Simulation summary

| Compound | Symmetry | System | Theory | Remark | Step-step interaction coefficient A (energy per unit length A/w², terrace width w) [meV Å] |
|---|---|---|---|---|---|
| W | Im-3m, no. 229 | ledge along [001] on the (110)-oriented surface, 1 ML high, unreconstructed | PBEsol | not checked against measurements; not resolved from the numerical error | -254 |